DFT results

At the r²SCAN+rVV10 level, amorphous (ZrO2)0.795(Y2O3)0.139(Nb2O5)0.066 (remark: a learned potential made the glass) shows a density of 5.410 g/cm³, a modulus of elasticity of 125.070 GPa, a mean cation coordination number of 6.539, a bond length averaged over all bonds of 2.162 Å and an E_form of -3.617 eV atom⁻¹.